DFT results

amorphous Ru$_{54}$W$_{36}$C$_{10}$ (a-Ru$_{54}$W$_{36}$C$_{10}$), melt-quench model by GGA-PBEsol (remark: a learned potential made the glass) => typical nearest-neighbour C–C separation 3.25 angstrom, typical distance from C to its nearest W neighbor 2.12 angstrom, typical distance from C to its nearest Ru neighbor 2.04 angstrom, typical nearest-neighbour W–W separation 2.72 angstrom, typical distance from W to its nearest Ru neighbor 2.55 angstrom, typical nearest-neighbour Ru–Ru separation 2.57 angstrom